First-principles data

With PBEsol on HSE06 geometries, we obtain for a strontium–titanium defect pair (Sr(Hf)–Ti(Hf)) in ordered Hf0.5Zr0.5O2 [Pc] (polar orthorhombic phase, Hf and Zr in alternate (001) planes, charge -1, spin 1/2, about C1 symmetry, nucleus: Zr with 7 O at 2.02 to 2.30 Å, 3.97 Å from the atom with the most spin) (remark: this charge is never the stable one; the isotropic part is numerically unsure by about 3 MHz; the isotropic part lacks core polarization) a ⁹¹Zr Fermi contact term A_iso of -14.6 MHz.
With PBEsol on HSE06 geometries, we obtain for a gallium–vacancy defect pair (Ga(Zr)–V(O)) in monoclinic ZrO2 (charge +2, spin 1/2, on the O site with 3 Zr at a mean 2.09 Å, about C1 symmetry, nucleus: Zr with 7 O at 2.04 to 2.30 Å, 4.47 Å from the atom with the most spin) (remark: the isotropic part is numerically unsure by about 3 MHz; the isotropic part lacks core polarization) a ⁹¹Zr Fermi contact term A_iso of -0.80 MHz.